Calculated properties

formula; symmetry; functional; result
La2ZnTi3O10; I-4m2; DFT-HSE06; "calculated min. direct gap 3.82 eV; calculated Eg (with SOC) 3.67 eV"
pentanickel tetraphosphide; P6_3mc; DFT-r2SCAN; electronic DOS at the Fermi energy 0.32 per eV per atom